BaAu2As2 (P2_1/m, no. 11) by PET-OMat-S (machine-learned potential) (remark: without LO-TO splitting) -> highest zone-center phonon 168 cm⁻¹
Mg2CuAl (Amm2, no. 38) by HSE06 hybrid DFT (remark: without LO-TO splitting) -> highest zone-center phonon 326 cm⁻¹
ordered Sn0.4Si0.1Ge0.5 (R3m, no. 160), under 0.5 GPa by PET-OMAD-S (machine-learned potential) (remark: without LO-TO splitting) -> highest zone-center phonon 362 cm⁻¹
Ba2ZnO3 (Pnma, no. 62) by r2SCAN+D3(BJ)-ATM (remark: without LO-TO splitting) -> highest zone-center phonon 498 cm⁻¹
CuGePS (R3m, no. 160) by HSEsol (remark: without LO-TO splitting) -> highest zone-center phonon 434 cm⁻¹
TlMgInI2Br4 (C2, no. 5) by DFT (PBEsol) (remark: without LO-TO splitting) -> highest zone-center phonon 237 cm⁻¹
Cs2SrMgI2Br4 (I4/mmm, no. 139) by MACE-MPA-0+D3(BJ) (machine-learned potential) (remark: without LO-TO splitting) -> highest zone-center phonon 216 cm⁻¹
MgTl2SiSe4 (I-42m, no. 121), +2% (001) biaxial strain, out-of-plane dimension fixed by DFT (PBEsol) (remark: without LO-TO splitting) -> highest zone-center phonon 402 cm⁻¹